Crystal	Case	Method	Remark	Result
clean tungsten (110) surface	reaction [C4H9S]* + MoO2Br2 → Br* + [C4H9S]MoO2Br* at a full inhibitor layer of butanethiol (bound by BuSH → C4H9S* + ½ H2; 6.1 per nm²), less one molecule per cell,, at a gas pressure of 10 Pa, in a 1.48 nm² simulation cell	transition-state theory on r2SCAN+rVV10	not checked against measurements; from a constrained structure, not a true saddle; the adsorbed precursor is ionized, so this holds only at about one per cell; the reference layer relaxed to a lower form; the top may be a constrained point on the way into the layer; with estimated vibrations	log10 of the site-normalized net reaction rate in s⁻¹ at 250 °C, with competing channels neglected 3.1; log10 of the site-normalized net reaction rate in s⁻¹ at 400 °C, with competing channels neglected 2.1; log10 of the site-normalized net reaction rate in s⁻¹ at 550 °C, with competing channels neglected 1.6
methylated amorphous SiO2 as a model for SiOCH, with 2.8 Si–CH3 nm⁻² and 1.4 OH nm⁻²	bis(N,N'-diisopropylacetamidinato)manganese adsorbed on a full inhibitor layer of (dimethylamino)trimethylsilane (bound by SiMe3(NMe2) + H* → SiC3H9* + C2H7N; 0.7 per nm²), 1.45 nm² surface unit cell	rev-vdW-DF2//r2SCAN+rVV10	not checked against measurements; one patch of a glass that a learned potential made; the slab may have a lower form	E_ads of the molecule (negative = bound) -0.91 eV
amorphous HfO2 with 6.7 OH per nm²	reaction OH* + Hhfac → hfac* + H2O (Hhfac = hexafluoroacetylacetone (enol)), 1.19 nm² cell, gas at 10 Pa	transition-state theory on rev-vdW-DF2//r2SCAN+rVV10	this method missed its lab check on sticking probabilities; one patch of a glass that a learned potential made; other bonds change too	log10 of the site-normalized net reaction rate in s⁻¹ at 250 °C, with competing channels neglected 3.0; log10 of the site-normalized net reaction rate in s⁻¹ at 350 °C, with competing channels neglected 2.8; log10 of the site-normalized net reaction rate in s⁻¹ at 450 °C, with competing channels neglected 2.8
clean copper (111) surface	reaction [C6H5N]H* + AlEt3 → [C6H5N]AlEt2* + C2H6 (AlEt3 = triethylaluminium) at a full inhibitor layer of aniline (bound by aniline → C6H6N* + ½ H2; 5.4 per nm²), at a gas pressure of 10 Pa, in a 1.48 nm² simulation cell	transition-state theory on r2SCAN+rVV10	not checked against measurements; a lower path may exist; from a constrained structure, not a true saddle; with estimated vibrations	log₁₀ of the Arrhenius prefactor for the surface reaction starting from the adsorbed state, in s⁻¹, at 250 °C 11.7; common logarithm of the forward reaction rate coefficient (per second, from the adsorbed state) at 250 °C -35.5
pristine TiN(100)	reaction CCTBA → Co2(CO)6* + C6H10* (CCTBA = dicobalt hexacarbonyl tert-butylacetylene) at a full inhibitor layer of butanethiol (bound by BuSH → C4H9S* + ½ H2; 5.6 per nm²), at a gas pressure of 10 Pa, in a 1.78 nm² simulation cell	transition-state theory on optB88-vdW//r2SCAN+rVV10	not checked against measurements; a structure isn't fully relaxed; a surface atom is drawn up, over an unknown barrier; from a constrained structure, not a true saddle; its electronic state is in doubt; the final products' energy is unknown; the reference layer relaxed to a lower form; with estimated vibrations	log10 of the site-normalized net reaction rate in s⁻¹ at 150 °C, with competing channels neglected -73.5; log10 of the site-normalized net reaction rate in s⁻¹ at 250 °C, with competing channels neglected -59.9; log10 of the site-normalized net reaction rate in s⁻¹ at 350 °C, with competing channels neglected -50.6
bare Ru(0001)	reaction HfCp2Me2 → C12H15Hf* + H* (by C-H scission; HfCp2Me2 = bis(cyclopentadienyl)dimethylhafnium) at a full inhibitor layer of butanal (bound by butanal → C4H7O* + ½ H2; 3.8 per nm²), 1.57 nm² cell, gas at 10 Pa	transition-state theory on rev-vdW-DF2//r2SCAN+rVV10	not checked against measurements; the inhibitors move aside, over an unknown barrier; with estimated vibrations	common logarithm of the forward reaction rate coefficient (per second, from the adsorbed state) at 250 °C -6.7